r²SCAN+rVV10 gives the band of the O-H stretch of OH bonded to Si (2 modes per cell) at the reacting site before the step O-H* + SiH2I2 → O-SiH2I* + HI on amorphous SiO2 surface with 4.1 OH groups per nm² (A_cell = 1.5 nm²) (remark: such values missed their lab check in r2SCAN+rVV10; one small patch, and a learned potential made the glass) a harmonic wavenumber of the lowest mode in the band of 3831 cm-1, a max. harmonic freq. in the band of 3861 cm-1, a harmonic IR band position for out-of-plane polarization of 3859 cm-1 and a harmonic frequency for in-plane polarization of 3835 cm-1.